Simulation summary

Task: estimate the DFT-HSE06 result for KTlPdClBr3 in Pm.
Answer: average bond length from Tl to its 8 closest atoms 3.452 Å and average bond length from K to its 8 closest atoms 3.416 Å

Task: estimate the DFT-HSE06 result for Rb2TlCO3F in P21/m.
Answer: average bond length from Tl to its 8 closest atoms 2.982 Å and average bond length from Rb to its 8 closest atoms 3.062 Å

Q: What does DFT-r2SCAN give for HgTl2SnI4 in C2/m?
A: The average bond length from Tl to its 8 closest atoms is 3.577 Å.